- the gas-phase dissociation CCl2I2 → CCl2I + I: B2GP-PLYP-D3(BJ)//ωB97X-D3(BJ) (remark: not checked against measurements) energy required to break the bond at T = 0 K 1.63 eV
- gas-phase dissociation BCl(OiPr) → BCl + OiPr: PBE0-D3(BJ)//ωB97X-D3(BJ) (remark: not checked against measurements) energy required to break the bond at T = 0 K 4.38 eV
- unimolecular decomposition of WO2H2(g) to WO2H(g) and H(g): PBE0-D3(BJ)//ωB97X-D3(BJ) (remark: not checked against measurements) energy required to break the bond at T = 0 K 3.34 eV
- gas-phase dissociation GeCl2(OMe2) → GeCl(OMe2) + Cl: r2SCAN-D4//ωB97X-D3(BJ) (remark: not checked against measurements) energy required to break the bond at T = 0 K 4.15 eV
- fragmentation of CrCl into chromium and chlorine atoms in the vapor phase: CCSD(T)//ωB97X-D3(BJ) (remark: not checked against measurements) energy required to break the bond at T = 0 K 3.88 eV
- SiH3(NCO)(g) dissociating to SiH3(g) and NCO(g): CCSD(T)//ωB97X-D3(BJ) (remark: not checked against measurements) energy required to break the bond at T = 0 K 4.96 eV
- loss of one Ag atom from Ag(NH3) to give NH3 in the gas phase: B2GP-PLYP-D3(BJ)//ωB97X-D3(BJ) (remark: not checked against measurements) energy required to break the bond at T = 0 K 0.23 eV
- the gas-phase dissociation c-C4F8O → C4F7O (SMILES F[C]1OC(F)(F)C(F)(F)C1(F)F) + F, parent molecule: octafluorotetrahydrofuran: B2GP-PLYP-D3(BJ)//ωB97X-D3(BJ) (remark: not checked against measurements) energy required to break the bond at T = 0 K 5.07 eV
- gas-phase dissociation SiMeBr2 → SiBr2 + CH3: B2GP-PLYP-D3(BJ)//ωB97X-D3(BJ) (remark: not checked against measurements) energy required to break the bond at T = 0 K 2.05 eV
- unimolecular decomposition of MoO2(OH)2(g) to MoO(OH)2(g) and O(g): ωB97M-V//ωB97X-D3(BJ) (remark: not checked against measurements; a ground state's spin is unsure) energy required to break the bond at T = 0 K 6.28 eV
- gas-phase dissociation InCl2(dmae) → InCl2 + dmae, dmae: 2-dimethylaminoethoxo: PBE0-D3(BJ)//ωB97X-D3(BJ) (remark: not checked against measurements) energy required to break the bond at T = 0 K 3.70 eV
- gas-phase dissociation Si(NMe2)2(OH) → Si(NMe2)2 + OH: B2GP-PLYP-D3(BJ)//ωB97X-D3(BJ) (remark: not checked against measurements) energy required to break the bond at T = 0 K 3.46 eV